DFT results

compound & symmetry & system & theory & density of electronic states g(E) within roughly 0.4 eV on either side of the Fermi level [states/eV per atom] \\
\hline
Sc3HfAl8 & Cm & neutral aluminum monovacancy (site 4 of 4), supercell of 36 atoms & hybrid DFT (HSE06) & 0.449 \\